First-principles data

a mean-field microkinetic model on optB88-vdW//rev-vdW-DF2 (worse than guessing on published processes) predicts that thermal ALD of TiSi2 on Si-terminated C49-TiSi2(021) (axes a < c < b) from TiBr4, then SiH3Cl (doses: 10 Pa for 2 s then 100 Pa for 10 s, with 5 s purges) (remark: this model missed its lab check; some by-products' volatility is assumed; saturation is unsure, as dense layers rebuild the surface; no growth of TiSi2; that may be false, as this functional puts deposition too far uphill; not yet steady) has a net Si deposition per ALD cycle at 100 °C of 0.0073 atoms/nm² and a net Ti deposition per ALD cycle at 100 °C of 0.00 atoms/nm². a mean-field microkinetic model on RPBE//rev-vdW-DF2 (worse than guessing on published processes) gives thermal ALD of TaSi2 on Si-terminated TaSi2(10-12) from TaI5, then Si3H8 (doses: 10 Pa for 2 s then 100 Pa for 10 s, with 5 s purges) (remark: this model missed its lab check; growth from the precursor alone may be false; saturation is unsure, as dense layers rebuild the surface; no growth of TaSi2; that may be false, as this functional puts deposition too far uphill) a net Si deposition per ALD cycle at 100 °C of 0.00 atoms/nm², a net Ta deposition per ALD cycle at 100 °C of 0.00 atoms/nm², a net Si deposition per ALD cycle at 200 °C of 0.00 atoms/nm², a net Ta deposition per ALD cycle at 200 °C of 0.00 atoms/nm², a net Si deposition per ALD cycle at 300 °C of 0.036 atoms/nm² and a net Ta deposition per ALD cycle at 300 °C of 0.018 atoms/nm². a mean-field microkinetic model on optB88-vdW//rev-vdW-DF2 (worse than guessing on published processes) gives thermal ALD of WSi2 on Si-terminated tetragonal WSi2(112) from W(CO)6, then SiH3N(CH3)2 (doses: 10 Pa for 2 s then 100 Pa for 10 s, with 5 s purges) (remark: this model missed its lab check; growth from the precursor alone may be false; the model has no sink for the precursor's carbon, so any that stays limits growth; saturation is unsure, as dense layers rebuild the surface; no growth of WSi2, with solid C favoured; that may be false, as this functional puts deposition too far uphill) a net Si deposition per ALD cycle at 100 °C of 0.00 atoms/nm² and a net W deposition per ALD cycle at 100 °C of 0.00 atoms/nm².